First-principles data

Within r2SCAN, monoclinic Sr₂Pd₆Ge [C2/m, No. 12] is found to have a magnetization M of 0.00 μ_B/atom.

monoclinic La₂₈Pd₁₁Ge [Cm, No. 8] was studied in r2SCAN, where its magnetization M equals 0.01 μ_B/atom.

SrNi10As6 [Pnma] was studied in r2SCAN, where its magnetization M equals 0.00 μ_B/atom.

tetragonal CaAu₄Zn₂ [I4/mmm, No. 139] was studied in r2SCAN, where its magnetization M equals 0.00 μ_B/atom.

cubic LiPd₆Pb [Fm-3m, No. 225] was studied in r2SCAN, where its magnetization M equals 0.00 μ_B/atom.

CuGaTeS [Cc] was studied in r²SCANh, where its magnetization M equals 0.00 μ_B/atom.

Ba3ZnAl4 [P63mc] was studied in r2SCAN, where its magnetization M equals 0.00 μ_B/atom.

Within r2SCAN, orthorhombic DyOsB₂ [Pnma, No. 62] (remark: 4f moments left out) is found to have a magnetization M of 0.00 μ_B/atom.

Ga2V3O8 [R-3m] was studied in r²SCAN+rVV10 (remark: the magnetic order is undecided), where its magnetization M equals 0.00 μ_B/atom.

Within r2SCAN, Ti8ON3 [Cmmm] is found to have a magnetization M of 0.00 μ_B/atom.

Within r²SCAN+rVV10, hexagonal MnNb₃Se₈ [P6₃/mmc, No. 194] is found to have a magnetization M of 0.00 μ_B/atom.

Within r2SCAN, trigonal Ti₈N [P-3m1, No. 164] is found to have a magnetization M of 0.00 μ_B/atom.

Within r²SCAN+rVV10, monoclinic Ta₂Se₃ [P2₁/m, No. 11] is found to have a magnetization M of 0.00 μ_B/atom.

Within r2SCAN, rhombohedral Co₄Ga₃Sn [R-3m, No. 166] (remark: the magnetic order is undecided) is found to have a magnetization M of 0.00 μ_B/atom.

cubic Ca₂TiO₄ [Fd-3m, No. 227] was studied in r2SCAN, where its magnetization M equals 0.00 μ_B/atom.

Within r²SCAN+rVV10, cubic Zr₄Cd₂N [Fd-3m, No. 227] is found to have a magnetization M of 0.00 μ_B/atom.